Task: estimate the HSE06 on r²SCAN geometries result for an O atom (bonded to 1 In, 1 Ga and 2 Zn; 3.72 Å from the defect) at an O vacancy holding one H (charge +1; as H on metal; the missing O was bonded to 1 In, 2 Ga and 1 Zn; nearest metals Ga at 2.0 Å, Ga at 2.2 Å, Zn at 2.2 Å, In at 2.6 Å and Ga at 2.9 Å) in amorphous phase of In-Ga-Zn-O with 2:3:1 cation stoichiometry (remark: such values missed their lab check; a learned potential made the glass; includes a lasting rearrangement of the glass; the sign means little, as η is near 1).
Answer: quadrupole coupling C_Q of ¹⁷O -2.85 MHz

Task: estimate the LAK on r²SCAN geometries result for an O atom (bonded to 3 In; to 3 In and 1 Zn without the defect; 3.38 Å from the defect) at interstitial H (charge -1; as a hydroxyl; nearest metals Zn at 2.5 Å, Zn at 2.5 Å, Zn at 2.6 Å, In at 2.7 Å and In at 2.7 Å) in amorphous In-Ga-Zn oxide (In:Ga:Zn = 2:1:3) (remark: such values missed their lab check; a learned potential made the glass; metals trap two of the electrons, and in HSE06 such forms are almost never as stable as charge +1; includes a lasting rearrangement of the glass).
Answer: quadrupole coupling C_Q of ¹⁷O 3.72 MHz

Task: estimate the DFT-r2SCAN result for an O atom (bonded to 3 In and 1 Ga; to 3 In without the defect; 2.74 Å from the defect) at an O vacancy holding one H (charge -1; as H on metal; the missing O was bonded to 2 In and 1 Ga; nearest metals In at 1.9 Å, In at 2.1 Å, Ga at 2.9 Å, In at 3.1 Å and Ga at 3.2 Å) in amorphous In-Ga-Zn oxide (In:Ga:Zn = 4:2:3) (remark: such values missed their lab check; a learned potential made the glass; it may ionize in a larger cell; metals trap two of the electrons, and in HSE06 such forms are almost never as stable as charge +1; includes a lasting rearrangement of the glass; the sign means little, as η is near 1).
Answer: quadrupole coupling C_Q of ¹⁷O -1.49 MHz and field-gradient asymmetry η 0.92

Task: estimate the HSE06 on r²SCAN geometries result for an O atom (bonded to 1 In, 2 Ga and 1 Zn; 2.80 Å from the defect) at an O vacancy holding two H (charge +2; as one H on metal and a hydroxyl; the missing O was bonded to 1 In, 1 Ga and 2 Zn; nearest metals Ga at 1.9 Å, Zn at 2.1 Å, Zn at 2.5 Å, In at 2.6 Å and Ga at 3.5 Å) in InGaZnO4 quenched into the amorphous state at 3 K ps⁻¹ (remark: such values missed their lab check; a learned potential made the glass; includes a lasting rearrangement of the glass).
Answer: quadrupole coupling C_Q of ¹⁷O -3.89 MHz

Q: What does HSE06 on r²SCAN geometries give for an O atom (bonded to 2 In and 2 Zn; 2.63 Å from the defect) at an O vacancy (charge 0; the missing O was bonded to 4 In; nearest metals In at 1.7 Å, In at 1.8 Å, In at 2.5 Å, Zn at 2.9 Å and In at 2.9 Å) in amorphous InZnO_x (In/Zn = 1/2) (remark: such values missed their lab check; a learned potential made the glass; includes a lasting rearrangement of the glass)?
A: The quadrupole coupling C_Q of ¹⁷O is 1.59 MHz.

Task: estimate the LAK on r²SCAN geometries result for an O atom (bonded to 2 Ga and 1 Zn; 2.11 Å from the defect) at an O vacancy (charge +2; the missing O was bonded to 3 Ga and 1 Zn; nearest metals Ga at 1.9 Å, Zn at 2.4 Å, Ga at 2.4 Å, Ga at 2.5 Å and Ga at 3.2 Å) in amorphous GaZnO_x (Ga/Zn = 5/1) (remark: such values missed their lab check; a learned potential made the glass).
Answer: quadrupole coupling C_Q of ¹⁷O 5.63 MHz

Task: estimate the HSE06 on r²SCAN geometries result for an O atom (bonded to 3 In and 1 Ga; 2.77 Å from the defect) at an O vacancy (charge 0; the missing O was bonded to 4 In; nearest metals In at 1.8 Å, In at 2.2 Å, In at 2.3 Å, In at 2.4 Å and Ga at 3.6 Å) in amorphous InGaO_x (In/Ga = 3/1) (remark: such values missed their lab check; a learned potential made the glass).
Answer: quadrupole coupling C_Q of ¹⁷O -3.25 MHz

Task: estimate the r²SCAN with semicore states result for an O atom (bonded to 3 Ga at 1.80 to 1.96 Å) in am-Ga2O3 (defect-free, melt-quenched sample 2) (remark: such values missed their lab check; a learned potential made the glass).
Answer: quadrupole coupling C_Q of ¹⁷O 5.01 MHz